DFT results

Task: estimate the r2SCAN result for C on the N site in Al₇BN₈ (No. 8) (ordered alloy, lattice site 2a, coordination shell B ×1, Al ×3 at avg. 1.83 Å).
Answer: d_min(C–N), q = +3 1.36 Å, Δr(C) from the lattice site, q = +3 1.52 Å, d_min(C–N), q = +2 1.52 Å, Δr(C) from the lattice site, q = +2 0.39 Å, d_min(C–B), q = -1 1.54 Å and Δr(C) from the lattice site, q = -1 0.06 Å